Computed values

m-hafnium oxide, nearest-neighbor Ti_Hf–N_i pair, q = +2, S = 1/2, approximately C1 symmetry | PBEsol on HSE06 geometries | net spin on all the Hf atoms 0.03 electrons | net spin on all the N atoms 0.61 electrons | net spin on all the O atoms 0.35 electrons | net spin on all the Ti atoms 0.01 electrons
HfSiO4 in I41/amd, Ti on Hf's site next to a vacancy of Hf, charge -1, spin 1/2, about C1 symmetry | HSE06 hybrid DFT (remark: this charge is never the stable one) | net spin on all the Hf atoms -0.01 electrons | net spin on all the O atoms 1.01 electrons | net spin on all the Si atoms -0.01 electrons | net spin on all the Ti atoms 0.00 electrons